Calculated properties

Task: estimate the DFT-HSE06 result for the N-Zn pair (N_Si–Zn_Si) in diamond cubic silicon [Fd-3m] (ground-state structure at each charge state q) (remark: it may have changed its form).
Answer: CTL (0/-1) referenced to the valence band edge, cell volume changed hydrostatically by +1.5% 0.242 eV and defect level (0/-1) above Ev with +2% biaxial strain in the (001) plane, in the energetically preferred orientation 0.150 eV

Q: What does DFT-HSE06 give for a sulfur divacancy (v_S–v_S) in zinc blende ZnS [F-43m] (ground-state structure at each charge state q) (remark: not checked against measurements)?
A: The CTL (0/-2) referenced to the valence band edge, cell volume changed hydrostatically by +1.5% is 2.971 eV and the ε(0/-2) − E_VBM for the lowest-energy orientation under [110] uniaxial stress at +1% strain is 2.909 eV.

Q: What does DFT-HSE06 give for the C-O pair (C_N–O_i) in β-silicon nitride (ground-state structure at each charge state q) (remark: the supercell may bias an open shell's anisotropy; a charge isn't stable at this strain; not checked against measurements)?
A: The CTL (0/-1) referenced to the valence band edge, cell volume changed hydrostatically by +1.5% is 1.434 eV and the defect level E(0/-1) − Ev, (001) biaxial strain of +2% is 1.651 eV.

Q: What does DFT-HSE06 give for B on Ga's site in wurtzite GaN [P63mc] (in its lowest form at each charge) (remark: not checked against measurements)?
A: The CTL (+1/0) referenced to the valence band edge, cell volume changed hydrostatically by +1.5% is 0.155 eV and the CTL (+1/0) referenced to the valence band edge at +1% strain, uniaxial loading along [100] is 0.005 eV.